Computed values

* monoclinic Ba₃CrU₂O₉ (barium chromium uranium oxide) (space group Cm): r2SCAN+U mean Bader basin volume (Ba) 23.3 Å³, mean Bader basin volume (Cr) 7.9 Å³, mean Bader basin volume (U) 15.3 Å³, mean Bader basin volume (O) 13.8 Å³
* orthorhombic YRuGa₂ intermetallic (space group Pnma): DFT (r2SCAN) mean Bader basin volume (Y) 16.2 Å³, mean Bader basin volume (Ru) 22.0 Å³, mean Bader basin volume (Ga) 17.9 Å³
* tetragonal NdNi₂Sb₂ (neodymium nickel antimonide) (space group P4/nmm): DFT (r2SCAN) mean Bader basin volume (Nd) 20.4 Å³, mean Bader basin volume (Ni) 15.2 Å³, mean Bader basin volume (Sb) 24.0 Å³
* monoclinic Rb₂Se₂O₇ (space group C2/c): DFT (r2SCAN) mean Bader basin volume (Rb) 26.1 Å³, mean Bader basin volume (Se) 9.0 Å³, mean Bader basin volume (O) 18.5 Å³
* triclinic C₆H₈BaN₆O₈ (space group P1̄): r2SCAN+rVV10 mean Bader basin volume (Ba) 23.9 Å³, mean Bader basin volume (C) 3.9 Å³, mean Bader basin volume (O) 16.6 Å³, mean Bader basin volume (N) 13.3 Å³, mean Bader basin volume (H) 2.1 Å³
* monoclinic Ba₂Pd(AsO₄)₂ (space group C2/m): DFT (r2SCAN) mean Bader basin volume (Ba) 25.2 Å³, mean Bader basin volume (Pd) 21.3 Å³, mean Bader basin volume (As) 8.0 Å³, mean Bader basin volume (O) 16.3 Å³
* orthorhombic TiCu₂Ga₃ intermetallic (space group Cmmm): DFT (r2SCAN) mean Bader basin volume (Ti) 10.7 Å³, mean Bader basin volume (Cu) 13.4 Å³, mean Bader basin volume (Ga) 15.5 Å³
* tetragonal MgRuGe₄ (magnesium ruthenium germanide) (space group I4/mcm): DFT (r2SCAN) mean Bader basin volume (Mg) 5.6 Å³, mean Bader basin volume (Ru) 18.4 Å³, mean Bader basin volume (Ge) 19.4 Å³
* monoclinic SnSbAs₂ (space group Cm): r2SCAN+rVV10 mean Bader basin volume (Sn) 22.9 Å³, mean Bader basin volume (Sb) 25.0 Å³, mean Bader basin volume (As) 25.3 Å³
* HgCoBr4 (space group P-42c): r2SCAN+U+rVV10 mean Bader basin volume (Hg) 25.9 Å³, mean Bader basin volume (Co) 14.0 Å³, mean Bader basin volume (Br) 36.5 Å³
* orthorhombic YbNiSn intermetallic (space group Pnma): DFT (r2SCAN) mean Bader basin volume (Yb) 16.5 Å³, mean Bader basin volume (Ni) 18.4 Å³, mean Bader basin volume (Sn) 25.2 Å³
* cubic TiMnIrSi (titanium manganese iridium silicide) (space group F4̄3m): DFT (r2SCAN) mean Bader basin volume (Ti) 8.4 Å³, mean Bader basin volume (Mn) 11.4 Å³, mean Bader basin volume (Ir) 19.6 Å³, mean Bader basin volume (Si) 11.4 Å³
* Rb2Ba(SeO3)2 (space group R-3m): r2SCAN+rVV10 mean Bader basin volume (Rb) 27.0 Å³, mean Bader basin volume (Ba) 24.2 Å³, mean Bader basin volume (Se) 19.4 Å³, mean Bader basin volume (O) 18.6 Å³
* rhombohedral BiCuP₂Se₆ (space group R3̄): r2SCAN+rVV10 mean Bader basin volume (Bi) 24.2 Å³, mean Bader basin volume (Cu) 16.7 Å³, mean Bader basin volume (P) 15.2 Å³, mean Bader basin volume (Se) 30.1 Å³
* triclinic C₁₄H₁₂F₂N₂O₃ (space group P1̄): r2SCAN+rVV10 mean Bader basin volume (C) 10.0 Å³, mean Bader basin volume (H) 5.2 Å³, mean Bader basin volume (O) 17.1 Å³, mean Bader basin volume (N) 13.0 Å³, mean Bader basin volume (F) 15.2 Å³
* monoclinic AlW₂MoO₈ (aluminum tungsten molybdenum oxide) (space group P2/c): r2SCAN+U mean Bader basin volume (Al) 3.4 Å³, mean Bader basin volume (W) 9.8 Å³, mean Bader basin volume (Mo) 12.1 Å³, mean Bader basin volume (O) 11.9 Å³
* C11H13FN2O5 (space group P-1): r2SCAN+rVV10 mean Bader basin volume (C) 7.3 Å³, mean Bader basin volume (H) 5.2 Å³, mean Bader basin volume (O) 16.4 Å³, mean Bader basin volume (N) 12.1 Å³, mean Bader basin volume (F) 16.2 Å³
* tetragonal VPt₈ intermetallic (space group I4/mmm): DFT (r2SCAN) mean Bader basin volume (V) 8.7 Å³, mean Bader basin volume (Pt) 15.7 Å³
* triclinic C₁₈H₃₆Cl₄N₈O₆Pt (space group P1̄): r2SCAN+rVV10 mean Bader basin volume (N) 13.6 Å³, mean Bader basin volume (H) 6.0 Å³, mean Bader basin volume (Pt) 13.6 Å³, mean Bader basin volume (C) 8.5 Å³, mean Bader basin volume (O) 14.7 Å³, mean Bader basin volume (Cl) 29.4 Å³
* tetragonal NbOF₃ (space group P4₂/mnm): r2SCAN+rVV10 mean Bader basin volume (Nb) 9.0 Å³, mean Bader basin volume (O) 14.1 Å³, mean Bader basin volume (F) 14.2 Å³
* hexagonal FeAlAm₃S₇ (iron aluminum americium sulfide) (space group P6₃): DFT (r2SCAN) mean Bader basin volume (Fe) 10.2 Å³, mean Bader basin volume (Al) 4.9 Å³, mean Bader basin volume (Am) 20.2 Å³, mean Bader basin volume (S) 26.5 Å³
* rhombohedral Cs₂NaTi₃F₁₂ (cesium sodium titanium fluoride) (space group R3̄m): r2SCAN+U mean Bader basin volume (Cs) 39.6 Å³, mean Bader basin volume (Na) 8.1 Å³, mean Bader basin volume (Ti) 8.1 Å³, mean Bader basin volume (F) 16.1 Å³
* alumotantite (AlTaO₄): DFT (r2SCAN) mean Bader basin volume (Al) 3.1 Å³, mean Bader basin volume (Ta) 9.0 Å³, mean Bader basin volume (O) 12.0 Å³
* orthorhombic Ca₅Sb₂Te₂ (space group Cmce): r2SCAN+rVV10 mean Bader basin volume (Ca) 15.4 Å³, mean Bader basin volume (Sb) 48.0 Å³, mean Bader basin volume (Te) 53.2 Å³